a-Zr$_{0.6}$Y$_{0.4}$O$_{1.8}$ deposited on GaN | DFT-r2SCAN (remark: a learned potential made the glass) | gate insulator density ρ$_{ins}$ 5.144 g/cm3 | optical dielectric constant of the insulator 4.191